Computed values

Formula, Space group, Theory, Result
SrAl3B4O12, R32, r²SCAN, gap slope with pressure -2.5 meV/GPa; calculated gap slope with log volume 0.42 eV; calculated least direct gap slope with log volume 0.46 eV; log moment slope with log volume 0.15; hydrostatic bulk modulus 167 GPa
Cs2PdI2Br4, I4/mmm, r2SCAN+rVV10, field gradient Vzz (Cs) 3.42 ×10²¹ V/m²; field gradient's asymmetry (Cs) 0.00; quadrupole coupling size (Cs) 0.283 MHz; highest NQR line (Cs) 0.061 MHz; field gradient Vzz (I) 120 ×10²¹ V/m²; field gradient's asymmetry (I) 0.00
Ag2UO2F4, C2/m, r²SCAN, distance to the next valence band 0.00 eV
Ga3Ni12As, P4/mmm, r²SCAN, elastic constant (C11) 293 GPa; elastic constant (C12) 157 GPa; elastic constant (C13) 159 GPa; elastic constant (C33) 297 GPa; elastic constant (C44) 122 GPa; elastic constant (C66) 127 GPa
NiYB4, Pbam, r²SCAN, formation energy -0.57 eV per atom
Zn4Pt5Nb, P4/mmm, r²SCAN, interband ε2 (3 eV) 11; interband ε2 (5 eV) 8.1
LaCm3(PO4)4, Cm, r²SCAN, energy above hull 20 meV/atom; cohesive energy 6.27 eV/atom; density 6.63 g/cm³; net moment 7 μB per formula unit; formation energy with spin-orbit coupling -3.160 eV/atom
AmRbI6, P-1, r2SCAN+rVV10, energy above hull 71 meV/atom; cohesive energy 2.58 eV/atom; density 5.35 g/cm³; formation energy with spin-orbit coupling -1.054 eV/atom